We ran DFT (r2SCAN) on phosphorus at the boron position (P(B)) in zinc-blende boron arsenide (net charge: +1, unpaired electrons: 1) (remark: rough, as its electronic state depends on the k-points) and found that its distance from P to As (the nearest As) is 2.30 Å, its stretching force constant between P and As (the nearest As) is 10.1 eV/Å², its distance from P to As (the 2nd to 4th nearest As) is 2.33 Å and its stretching force constant between P and As (the 2nd to 4th nearest As) is 5.4 eV/Å².